Cd2Zn3O5 (Cm, #8), +2.4% uniaxial strain along [100], other dimensions held by HSE06 → calculated smallest direct gap 1.599 eV, strain energy per atom 4.993 meV/atom, uniaxial stress (tension positive) 4.915 GPa; vs lab value: Cd0.4Zn0.6O (alloy, wurtzite, P63mc): optical gap = 2.95 eV (direct, electrodeposited polycrystalline film, optical transmission)
InBiO2 (P6_3/mmc, #194), -3.6% biaxial strain in the (11-20) plane, other dimensions held by r²SCAN+SOC → calculated band gap Eg 0.00 eV
3C-AlN, -1.5% uniaxial strain along [111] by HSE06+BSE → index of refraction at 589 nm (excitons included) 2.259; vs lab value: unstrained AlN (P63mc): refractive index = 2.15 (infrared)
La4N2S3 (C2/c), -1.5% uniaxial strain along [010] by r2SCAN (remark: without LO-TO splitting) → highest optical phonon frequency at Γ 542 cm⁻¹
Ba2PdSe (R-3m, #166) by PET-OMat-S (machine-learned potential) → elastic constant C44 21.86 GPa, Poisson's ratio from the Hill-averaged bulk and shear moduli 0.268, isotropic aggregate VP 3.168 km s⁻¹, shear sound speed (polycrystalline) 1.784 km s⁻¹, elastic Debye temperature θD 177.9 K
Lu2PdAl6 (P-3m1, #164) by PET-MAD-S 1.6 (machine-learned potential) (remark: without LO-TO splitting) → highest optical phonon frequency at Γ 342 cm⁻¹
Cu2OSe (Cc, #9) by r2SCAN → D_calc 6.173 g/cc, average nearest-neighbor distance ⟨dNN⟩ 2.037 Å, conventional unit-cell parameter β 123.2 degrees, mean distance between the copper site and the 2 closest atoms 1.937 Å
Fe2Co2Al (R-3m) by r²SCAN+rVV10 → volume per atom 11.5 Å^3/atom